DFT results

Within DD-PBE0 on HSE06 geometries, N on O's site next to Sn on Hf's site in monoclinic HfO2 in P21/c (charge 0, spin 1/2, on the O site with 3 Hf at a mean 2.08 Å, about C1 symmetry, nucleus: O with 3 Hf at 2.04 to 2.15 Å, 2.75 Å from the atom with the most spin) (remark: this charge is never the stable one) is found to have a ¹⁷O isotropic hyperfine coupling constant of -13.1 MHz, a ¹⁷O anisotropic HFCC A_aniso (A∥ = A_iso + 2A_aniso) of -6.26 MHz, a ¹⁷O quadrupole coupling constant of 0.96 MHz and a net spin within the atom's Voronoi cell of 0.037 electrons.